{"compound": "CoAsO4(010)", "space_group": "Cmmm, orthorhombic", "system": "without spin polarization", "method": "DFT (r2SCAN)", "ionization potential (IP) [eV]": 6.8}
{"compound": "Si13As9", "space_group": "P2/m, monoclinic", "method": "hybrid DFT (HSE06)", "calculated smallest valence-to-conduction band separation at the same k-point [eV]": 1.49}
{"compound": "Sc2ReRu", "space_group": "Fm-3m, cubic", "method": "DFT (r2SCAN)", "formation enthalpy [eV per atom]": -0.1}
{"compound": "CsCuZnTiSe4", "space_group": "P2, monoclinic", "method": "HSEsol", "cell volume per atom [A^3/atom]": 31}
{"compound": "ordered Na0.5Li0.5Ca2SbO", "space_group": "Pmm2, orthorhombic", "method": "HSE06 with spin-orbit coupling where it matters, over all directions", "effective mass of electrons [m_0]": 0.35}
{"compound": "MgNiPt2O6", "space_group": "R3, rhombohedral", "method": "r2SCAN+U", "density [g/cc]": 9.03, "ΔE vs. competing phases [meV per atom]": 23}
{"compound": "Ba3BiC3H3TeIF6", "space_group": "P3, trigonal", "system": "without spin polarization", "method": "rev-vdW-DF2", "density [g/cc]": 5.08}
{"compound": "Sr2C3", "space_group": "I-43d, cubic", "method": "DFT (PBEsol)", "cell volume per atom [A^3/atom]": 17}
{"compound": "CoNi4Si10", "space_group": "I4/m, tetragonal", "method": "DFT (r2SCAN)", "total magnetic moment per atom [μB per atom]": 0.0}
{"compound": "BaZn2N2", "space_group": "I41/amd", "system": "temperature: 300", "method": "Boltzmann equation in r2SCAN", "mean κ_lat at room temperature obtained by solving the phonon Boltzmann equation with r2SCAN force constants [W/mK]": 3.84, "lowest directional κ_L at room temperature (r2SCAN, phonon BTE) [W/mK]": 2.07, "κ_L anisotropy (max/min) at room temperature from the r²SCAN phonon BTE": 2.29, "r2SCAN Boltzmann-equation mean phonon linewidth relative to frequency at room temperature [%]": 2.86, "Wigner coherence term as a fraction of the total lattice thermal conductivity at room temperature (r2SCAN, Boltzmann transport) [%]": 8.68}
{"compound": "Ho6WO12", "space_group": "R-3, rhombohedral", "method": "DFT (r2SCAN)", "bulk modulus B_0 [GPa]": 163}
{"compound": "Mg2ZnN2", "space_group": "P3m1, trigonal", "method": "evGW0", "calculated band gap [eV]": 2.2}